Calculated properties

Q: What does HSE06-D3//r²SCAN+rVV10 give for SiH3(NiPr2) on the unhydroxylated, clean rutile TiO2(110) slab (coverage 0.87 per nm², reacted: its Si on 1 O, rearranged, and in the adsorbate 1 Si-H bond opened and 1 N-H bond formed) (remark: not checked against measurements; electrons probably enter the slab's conduction band, so it's sensitive to the cell and method; depends on the slab's thickness; other products may be lower)?
A: The reactive adsorption energy from the gas (negative if exothermic) is -1.88 eV.

Task: estimate the r²SCAN result for O-deficient, Mg-doped monoclinic Hf0.75Zr0.25O2 (P21/c), 3.12% of cation sites holding Mg and 1.56% of O sites empty for charge neutrality (cell and ions relaxed to zero stress, single Hf23Zr8MgO63 SQS cell) (remark: not checked against measurements).
Answer: shortest edge of the pseudocubic cell 5.129 Å, middle edge of the pseudocubic cell 5.179 Å and longest edge of the pseudocubic cell 5.304 Å

Task: estimate the harmonic transition-state theory on r²SCAN+rVV10//rev-vdW-DF2 result for the reaction Mo((CH3)3CN)2Cl2* → Mo((CH3)3CN)2Cl* + Cl* on Mo(110) precovered with 3.4 C2H5 per nm² (1.75 nm² of surface per periodic cell) (remark: the same calculation in rev-vdW-DF2 missed its lab check on clean surfaces' barriers; the saddle has no imaginary mode on a rigid slab; may be too fast, as any rise to the separated fragments isn't counted).
Answer: log10 of the reaction probability per collision from the gas (300 °C, if the layer doesn't block it) 0.0

Q: What does HISS give for an S vacancy with added NH near the interface of amorphous Al2O3 on monolayer MoS2 (1.5 Å into the monolayer MoS2 from interface 1) (remark: one site in one model; not checked against measurements)?
A: The binding energy (positive if bound) relative to a free NH radical (charge 0 before and after) is 6.20 eV, the binding energy (positive if bound) relative to a free NH radical (Fermi level at mid-gap of monolayer MoS2) is 6.20 eV and the binding energy (positive if bound) relative to a free NH radical (Fermi level at the CBM of monolayer MoS2) is 5.02 eV.

Q: What does DD-r²SCAN give for a Sn atom occupying a P lattice site (SnP) in zinc-blende GaP (M_tot = 1 μ_B at q = 0, M_tot = 0 μ_B at q = -1) (remark: such values missed their lab check)?
A: The vertical emission energy if radiative (electron capture at charge 0) is 1.51 eV, the vertical photoionization energy (electron release from charge -1) is 1.95 eV, the vertical emission energy if radiative (hole capture at charge -1) is 0.40 eV and the vertical photoionization energy (hole release from charge 0) is 0.84 eV.

Task: estimate the HSE06-D3(BJ) on r²SCAN+rVV10 geometries result for one NO molecule on free-standing graphene with a six-atom hole (one ring) whose 6 rim atoms are replaced by O (remark: r2SCAN+rVV10 missed its lab check on the few such cases measured).
Answer: adsorption energy (in its physisorption well on the way in, negative if bound) -0.088 eV and adsorption energy (in its physisorption well on the way out, negative if bound) -0.090 eV

Task: estimate the PBE0-D3(BJ) on r²SCAN+rVV10 geometries result for the reaction Si-O + HCl → Si-Cl + H-O of one molecule with one Si-O bond in densified vitreous SiO2 (scission of a representative 1.62 Å bond, with 4 O around the attacked silicon and 2 Si subtending 139° at the leaving oxygen) (remark: not checked against measurements; the glass is a bond-switching model).
Answer: energy of the molecule beside the bond before it reacts (relative to the free gas and the empty glass) 0.75 eV

Task: estimate the RPBE on rescaled r²SCAN geometries result for a free-standing 0.85 nm thick (110) film of cubic AuAl2 (space group Fm-3m) (4-layer slab) (remark: not checked against measurements).
Answer: excess energy over the bulk crystal (0 K) 0.286 eV/atom and excess energy per nominal surface area (0 K) 1.05 J/m²

Task: estimate the r²SCAN on HSE06 geometries result for Nb on Al's site in α-Al2O3 (space group R-3c) (charge -1, spin 3/2, about C3 symmetry, nucleus: Nb with 6 O at 2.11 to 2.16 Å, part of the defect and with the most spin) (remark: not checked against measurements).
Answer: quadrupole coupling eQVzz/h of ⁹³Nb -14.7 MHz

Task: estimate the LAK on r²SCAN geometries result for an O atom (bonded to 1 Ga and 2 Zn; 4.00 Å from the defect) at interstitial H (charge -1; as a hydroxyl; nearest metals Zn at 2.4 Å, Zn at 2.4 Å, Zn at 2.5 Å, Zn at 2.6 Å and Ga at 2.7 Å) in amorphous gallium zinc oxide with an atomic Ga:Zn ratio of 1:1 (remark: such values missed their lab check; a learned potential made the glass; metals trap two of the electrons; includes a lasting rearrangement of the glass).
Answer: quadrupole coupling C_Q of ¹⁷O 4.44 MHz

Q: What does transition-state theory with Eckart tunneling on ωB97M-V//ωB97X-D3(BJ) give for the gas-phase protonolysis of the hfac ligand of Ir(hfac)(CO)2 by HI, forming IrI(CO)2 and Hhfac (Hhfac: hexafluoroacetylacetone (enol), hfac: hexafluoroacetylacetonate) (remark: this method missed its lab check on rates; a far lower saddle may exist)?
A: The log10 of the rate constant in cm³ molecule⁻¹ s⁻¹ (100 °C, high-pressure limit) is -18.9, the log10 of the rate constant in cm³ molecule⁻¹ s⁻¹ (200 °C, high-pressure limit) is -17.9, the log10 of the rate constant in cm³ molecule⁻¹ s⁻¹ (300 °C, high-pressure limit) is -17.2 and the log10 of the rate constant in cm³ molecule⁻¹ s⁻¹ (400 °C, high-pressure limit) is -16.7.

Q: What does r²SCAN give for Al on C's site in 4H-SiC (space group P63mc) (on the hexagonal site of C, net spin 1 μB at charge 0 and 0 μB at charge -1, in a metastable form at charge -1) (remark: the same atoms are lower as another defect; from an extrapolated curve; such barriers missed their lab check, and real ones can be far lower)?
A: The classical capture barrier from the configuration-coordinate curves (hole capture at charge -1) is 1.25 eV.

Task: estimate the PBEsol result for randomly placed W atoms on Ni sites in NiSi (space group Pnma) (3.1 per 100 lattice sites, or 6% of the Ni sites).
Answer: shortest distance from W to the nearest W 2.60 Å, shortest distance from W to the nearest Ni 2.62 Å, shortest distance from W to the nearest Si 2.36 Å, shortest distance from Ni to the nearest Ni 2.51 Å, shortest distance from Ni to the nearest Si 2.20 Å and shortest distance from Si to the nearest Si 2.42 Å

Task: estimate the PBEsol ΔSCF on r²SCAN+rVV10 geometries result for a Si atom (in H8NSi3; bonded to 4 H and N) of reacted trisilylamine (split into H8NSi3 (on O and Zn) and H (on Zn)) on hydroxylated w-ZnO(0001) with a bridging OH coverage of 5.6 nm⁻² (adsorbed at an areal density of 0.92/nm²) (remark: not checked against measurements; the slab has an unscreened polarization field; other products may be lower).
Answer: core-level Si 2p3/2 binding-energy shift (relative to Si bonded to 3 H and N in gaseous SiH3(NSi2H6)) -3.13 eV

Task: estimate the ωB97M-V//ωB97X-D3(BJ) result for gaseous Fe(CO)4(N2) (name: tetracarbonyl(dinitrogen)iron).
Answer: Fe 3d share of the orbital emptied by vertical ionization 61 %, C 2p share of the orbital emptied by vertical ionization 17 %, O 2p share of the orbital emptied by vertical ionization 13 % and root-mean-square radius of the orbital emptied by vertical ionization 1.5 Å

Q: What does r²SCAN on HSE06 geometries give for Si on B's site in BN (space group F-43m) (charge 0, spin 1/2, about C3v symmetry, nucleus: B with 4 N at 1.54 to 1.58 Å, 2.62 Å from the atom with the most spin, mean of 3 alike) (remark: this charge is never the stable one; the cell is far too small for this state; in a test radical the isotropic part was over 25% off the all-electron value)?
A: The isotropic ¹¹B hyperfine coupling a is 1.38 MHz and the axial ¹¹B hyperfine coupling b (A∥ = a + 2b) is 0.74 MHz.

Task: estimate the PBEsol on r²SCAN geometries result for a Fe atom occupying a Ta lattice site (FeTa) in tetragonal TiTaN2 (space group I41/amd) (alloy with an ordered atomic arrangement) (remark: not checked against measurements).
Answer: solution energy (against bulk Fe and bulk Ta) 2.38 eV

Task: estimate the PBEsol on r²SCAN geometries result for substitutional rhodium on an tungsten site in a-WN (averaged over sites) (remark: not checked against measurements; a learned potential made the glass; some hops end in hardly any well; some hops differ from the host atom's; only 2 sites gave a value; sites were chosen for an easy hop of the host's atom).
Answer: activation energy of the vacancy hop relative to W's own (barrier difference less binding) -0.55 eV

Task: estimate the r²SCAN result for Zn on Ga's site next to interstitial Be in wurtzite GaN (space group P63mc) (charge +1, atom: Zn with 4 N at 1.91 to 2.16 Å and 1 Be at 2.23 Å, part of the defect).
Answer: Bader charge of Zn (ground state) 1.05 e

Task: estimate the r²SCAN result for wurtzite GaN with 25% Zn and 25% Ge on the cation sublattice (cell and ions relaxed to zero stress, single Ga24Zn12Ge12N48 SQS cell) (remark: not checked against measurements).
Answer: static permittivity perpendicular to c (at fixed strain) 10.52 and static permittivity along c (at fixed strain) 11.40

Q: What does RPBE ΔSCF on r²SCAN+rVV10 geometries give for an F atom (in F4W; bonded to W, and to W of the surface; F-W 1.99 Å, F-surface W 2.12 Å) of the adsorbed product of the step WF5* → WF4* + F* (earlier: WF6 dissociates at its bond to F) on clean W(110) surface (adsorbed at an areal density of 0.88/nm²) (remark: not checked against measurements; the product may have lower forms)?
A: The core-level F 1s binding-energy shift (relative to F bonded to W in gaseous WF6, after adding the adsorbate-free surface's work function) is -3.29 eV.

Q: What does HSE06 (partly with r²SCAN force constants) + T-matrix and Boltzmann transport give for an As atom occupying an O lattice site (AsO) in rhombohedral ZnInGaO4 (space group R3m) (ordered cell, site: O, coordination: 1 Ga + 3 Zn, charge: 0, unpaired electrons: 1, defect conc.: 1E+20 cm-3) (remark: the same calculation in r2SCAN missed its lab check; leaves out scattering by the defect's spin or reorientation; the real, disordered material conducts heat much less well)?
A: The mean phonon-defect scattering rate (0.5 THz) is 0.21 ns⁻¹, the mean phonon-defect scattering rate (1 THz) is 5.4 ns⁻¹, the mean phonon-defect scattering rate (1.5 THz) is 99 ns⁻¹, the mean phonon-defect scattering rate (2 THz) is 240 ns⁻¹, the mean phonon-defect scattering rate (3 THz) is 93 ns⁻¹ and the mean phonon-defect scattering rate (4 THz) is 92 ns⁻¹.

Q: What does LAK on r²SCAN geometries give for a Ga atom (bonded to 4 O; to 5 O without the defect; 1.97 Å from the defect) at an O vacancy with two H 3.5 and 4.1 Å away (charge 0; as two H on metals; the missing O was bonded to 1 In and 2 Ga; the metals nearest to the vacant site are Ga at 2.0 Å, In at 2.0 Å, Ga at 2.3 Å, In at 3.0 Å and In at 3.5 Å) in amorphous In-Ga oxide (In:Ga = 1:2) (remark: such values missed their lab check; a learned potential made the glass)?
A: The quadrupole coupling C_Q of ⁷¹Ga is 31.4 MHz.

Q: What does RPBE on r²SCAN geometries give for an Si atom inserted into amorphous Ru80P20 (relaxed from the largest voids, site-averaged) (remark: not checked against measurements; a learned potential made the glass; some hops end in hardly any well; other atoms move most in some hops)?
A: The solution energy at the easiest hop's saddle (against bulk Si) is 0.18 eV.